Calculations on tetragonal Ru14CoMn (space group P4/mmm) with r2SCAN yield a bulk modulus of 290 GPa.

Calculations on orthorhombic CdBaSb2 (space group Pnma) with r2SCAN+rVV10 yield a volume of 32.2 Å³/atom.